DFT results

| compound | system | method | remark | result |
|---|---|---|---|---|
| (110) face of silicon capped with hydrogen atoms | reaction H(g) + H* → H2(g) (abstraction by a radical) at a surface Si atom, 1.25 nm² surface cell | r2SCAN+rVV10 | - | zero-point vibrational energy (ZPVE) correction to the reaction energy between separated reactants and separated products 0.06 eV |
| bare Ru(10-10) | etch step HBr(g) → Br (on 2 Ru) + H (on 3 Ru) (HBr breaking its H-Br bond), 0.92 nm² cell | r2SCAN+rVV10 | its electronic state is in doubt; r2SCAN+rVV10's magnetism here may be an artefact | ΔZPE of reaction (separated reactants → product) 0.01 eV |
| otherwise clean silicon (001)-(2×1) surface whose top atomic layer is germanium | reaction SiH2Cl* → SiHCl* + H* (decomposition of an adsorbed fragment; the group's H moves to a surface Ge atom that is three or more bonds from its site, and its Si atom bonds to a surface Ge atom that is three or more bonds from its site) at the two atoms of one dimer (Ge-SiH2Cl and Ge-Cl), 2.36 nm² surface cell | r2SCAN+rVV10 | a state with two lone dangling bonds may have a lower, spin-polarized form; other bonds change too | ΔZPE of reaction -0.04 eV |
| stepped (000-1) surface of 4H-SiC (bilayer step height), all other surface sites capped by H | reaction SiCl2(g) → SiCl2* (addition to dangling bonds; the Si atom bridges the two sites) at an atom of a step's edge and a top atom bonded to it (bare Si and bare C), 2.62 nm² surface cell | r2SCAN+rVV10 | - | ΔZPE of reaction (separated reactants → product) 0.08 eV |
| α-cristobalite SiO2(101) with 4.9 single silanols per nm² | reaction O-Hf(C5H5)(NMe2)2* + OH → O-Hf(C5H5)(NMe2)(OH)* + NMe2 (ligand's substitution by a radical; following O-H* + HfCp(NMe2)3 → O-Hf(C5H5)(NMe2)2* + HNMe2; the grafted Hf is bonded to one O of the surface), 1.63 nm² cell | r2SCAN+rVV10 | - | zero-point vibrational energy (ZPVE) correction to the reaction energy between separated reactants and separated products 0.00 eV |
| chlorinated monoclinic HfO2(-111), with 2.3 terminal Cl and 6.9 bridging Cl per nm² | etch step *HfCl3 + *O + HF(g) + H2O(g) → *HfCl3-F + *O-H + H2O(g) (HF splitting its H-F bond over HfCl3 and O, with H2O as the proton's relay), 1.31 nm² cell | r2SCAN+rVV10 | includes the strain of a crowded layer | zero-point vibrational energy correction to the overall reaction energy, separated reactants to separated products 0.10 eV |